formula	space group	case	functional	result	observed
2H-SiC(10-10) surface	-	10.7 Å thick hydrogen-passivated film	hybrid DFT (HSE06)	computed bandgap 3.69 eV	bulk SiC (2H, P63mc): band gap 3.2 eV
rutile VO2	P42/mnm	(001) surface, 4.2 Å film	PBE+U	net spin moment 0.33 μB/atom	-